DFT results

1. Fddd TiGe2(001) on C2/c Nb2O5(100): r2SCAN+rVV10 shortest interfacial contact distance 1.91 Å, interface dipole Δ -1.30 eV
2. film of hexagonal MoP(0001) on rhombohedral LaAlO3(10-11), lattice match 4: r2SCAN+rVV10 shortest interfacial contact distance 2.12 Å, interface dipole Δ 1.04 eV
3. Fm-3m Rh(110) on F-43m GaP(110): r2SCAN+rVV10 shortest interfacial contact distance 2.15 Å, interface dipole Δ -0.264 eV
4. Im-3m W(100) on Cmcm CaSO4(010): r2SCAN+rVV10 shortest interfacial contact distance 2.16 Å, interface dipole Δ 1.58 eV
5. film of tetragonal Sn(100) on orthorhombic BiCuS2(001): r2SCAN+rVV10 shortest interfacial contact distance 2.75 Å, interface dipole Δ -0.697 eV
6. Fm-3m NbC(100) on C2/c LuNbO4(110): r2SCAN+rVV10 shortest interfacial contact distance 2.25 Å, interface dipole Δ 1.04 eV
7. Pnma Co2Si(001) on Pbcn MgNb2O6(010): r2SCAN+rVV10 shortest interfacial contact distance 1.73 Å, interface dipole Δ 0.209 eV
8. film of cubic Sc3InN(100) on cubic CsPbF3(100): r2SCAN+rVV10 shortest interfacial contact distance 1.94 Å, interface dipole Δ 0.916 eV